BeHf6N4 in R-3m / r²SCAN / shear modulus: 121 GPa / elastic modulus (E): 300 GPa
La11LuY12O24(O2)12 in Cm / r²SCAN / shear modulus: 57 GPa / elastic modulus (E): 151 GPa
TiTaSi in I4/mmm / r²SCAN / shear modulus: 93 GPa / elastic modulus (E): 239 GPa
O3-type Na3BiNi2O6 / r2SCAN+U / shear modulus: 69 GPa / elastic modulus (E): 171 GPa
Sr4Al6MoO16 in I-4m2 / r²SCAN / shear modulus: 44 GPa / elastic modulus (E): 113 GPa
Ba4InI3 in Pm-3m / r2SCAN+rVV10 / shear modulus: 13 GPa / elastic modulus (E): 32 GPa
Li2BaTa2O7 in I4/mmm / r2SCAN+rVV10 / shear modulus: 86 GPa / elastic modulus (E): 208 GPa
SrAg9Zn2 in I4_1/amd / r²SCAN / shear modulus: 25 GPa / elastic modulus (E): 68 GPa
ThSbSe in P4/nmm / r²SCAN / shear modulus: 40 GPa / elastic modulus (E): 103 GPa
Cs2AgF4 in Cmce / r²SCAN / shear modulus: 12 GPa / elastic modulus (E): 31 GPa
perovskite CaMoO3 / r2SCAN+U+rVV10 / shear modulus: 84 GPa / elastic modulus (E): 218 GPa
β-sodium aluminate / r²SCAN / shear modulus: 47 GPa / elastic modulus (E): 119 GPa
YNiO3 in P21/c / r2SCAN+U / shear modulus: 88 GPa / elastic modulus (E): 229 GPa
yttrium ruthenate pyrochlore / r²SCAN / shear modulus: 97 GPa / elastic modulus (E): 251 GPa
Zr2Mn3Ni in R-3m / r²SCAN / shear modulus: 82 GPa / elastic modulus (E): 198 GPa
Li2Cu3Si in R-3m / r²SCAN / shear modulus: 47 GPa / elastic modulus (E): 119 GPa
MnAuSn in F-43m / r²SCAN / shear modulus: 29 GPa / elastic modulus (E): 78 GPa
Sc4As3S in R-3m / r²SCAN / shear modulus: 65 GPa / elastic modulus (E): 158 GPa
EuBr3 (europium(III) bromide) in Cmcm / r2SCAN+rVV10 / shear modulus: 12 GPa / elastic modulus (E): 31 GPa
ThNi3Si2 in Imma / r²SCAN / shear modulus: 76 GPa / elastic modulus (E): 199 GPa
TiWO4 in P2/m / r2SCAN+U / shear modulus: 100 GPa / elastic modulus (E): 264 GPa
skutterudite rhodium triarsenide / r2SCAN+rVV10 / shear modulus: 85 GPa / elastic modulus (E): 210 GPa
Bi25O38 in P1 / r2SCAN+rVV10 / shear modulus: 31 GPa / elastic modulus (E): 77 GPa
BeGeSb2 in I-42d / r2SCAN+rVV10 / shear modulus: 42 GPa / elastic modulus (E): 102 GPa